Computed values

Task: estimate the HSE03 result for Zr₄Ni₄LiAg [#83] (remark: doubtful: it includes the strain energy of another functional's geometry).
Answer: mixing enthalpy with respect to P4/mbm Zr₂Ni₂Ag and P4/mbm Zr₂Ni₂Li -4.922 meV atom⁻¹